First-principles data

a free-standing (110) film of 6 cation layers cut from tetragonal (P42/nmc) HfO2, indexed on a 3.6 × 3.6 × 5.2 Å cell, with 1 × (O replaced by NH) on each face per 26 Å² cell by HSE06 on r2SCAN+rVV10 geometries (remark: not checked against measurements) => energy of the crystal that it was cut from relative to the bulk monoclinic (P21/c) phase 154.7 meV per cation
Pbcn Hf0.5Zr0.5O2 (111) slab in vacuum (5 cation layers), indices based on a 4.9 × 5.7 × 5.2 Å unit cell, layered Hf/Zr ordering, bare surfaces by r2SCAN+rVV10 (remark: not checked against measurements) => energy of the crystal that it was cut from relative to the bulk monoclinic (P21/c) phase 131.9 meV per cation
slab model of the tetragonal ZrO2 (112) surface (P42/nmc, free-standing, 8 cation layers), hkl in the 3.6 × 3.6 × 5.2 Å cell setting, 3 H2O/37 Å² adsorbed on each face by r2SCAN+rVV10 (remark: not checked against measurements) => energy of the crystal that it was cut from relative to the bulk monoclinic (P21/c) phase 60.9 meV per cation